formula	space group	system	experimental value	method	remark	result
ordered Cs₀.₅Rb₀.₅O	Imm2	(100) face, film 10.5 angstroms in thickness	-	r2SCAN	-	surface energy 0.4 J/m2
beta-Ge3N4	P63/m	(0001) surface, 6.2 Å film	-	MACE-MPA-0+D3(BJ) (machine-learned potential)	-	surface energy 2.0 J/m2
GaAl4N5	R3m	-	-	SevenNet-0+D3(BJ) (machine-learned potential)	-	energy of formation -1.4 eV/atom
SnSiO4	C2	-	-	SevenNet-l3i5 (machine-learned potential)	-	shear modulus (Hill average) 15.51 GPa; Young's modulus (Hill average) 38.37 GPa; Poisson's ratio (Hill average) 0.237; longitudinal speed of sound in a polycrystal 3.780 km/s; transverse speed of sound in a polycrystal 2.219 km/s; elastic Debye temperature 276.8 K
MnP-type NiSi	Pnma	(001) surface, 8.3 Å film	-	PBEsol	-	density of states within about 0.2 eV of the Fermi level 0.475 states/eV per atom
antifluorite SnMg₂	Fm3̄m	(111) face, film 15.6 angstroms in thickness	-	PET-OMat-S (machine-learned potential)	-	surface energy 0.4 J/m2
ordered Mo₀.₅W₀.₅IrO₄	P1̄	-	-	PBEsol	-	net moment 0.1 μB/atom
BiSbSTe₂	R3m	2D slab, 1-layer	-	PBEsol+D3(BJ)	-	theoretical band gap 0.8 eV
elpasolite (AlNaK₂F₆)	-	-	-	r2SCAN	-	energy of formation -3.5 eV/atom
2H-MoSe₂	P6₃/mmc	Ta_Mo, 1-in-8 doping, with +3.6% equibiaxial strain parallel to (0001)	-	HSE06	doubtful	net spin moment of the cell 0.497 μB; largest spin moment on one atom 0.103 μB
4H-SiC	P63mc	(10-10) surface, 5.4 Å film, hydrogen-capped	bulk SiC (4H, P63mc): band gap = 3.26 eV (300 K)	HSE06@PBE	-	theoretical band gap 4.2 eV
ordered PdGe₀.₅Si₀.₅	Pmn2₁	(100) face, film 3.5 angstroms in thickness	-	PET-OMAD-S (machine-learned potential)	-	surface energy 1.3 J/m2